DFT results

Crystal	Symmetry	System	Theory	Remark	Defect formation energy [eV]
TaWS2Se2	P3m1	neutral Ta-on-W antisite, 24-atom cell, from the pure elements	SevenNet-l3i5 (machine-learned potential)	doubtful: it includes the strain energy of another functional's geometry	-0.57